We ran RPBE on Σ3 (112)[1-10] symmetric tilt grain boundary of CsCl-structured NiAl with substitutional S on Al sites (1.24 solutes per nm² of boundary) (remark: not checked against measurements) and found that its segregation energy from the same sort of site in bulk NiAl (negative if bound) at the most stable site is -0.69 eV.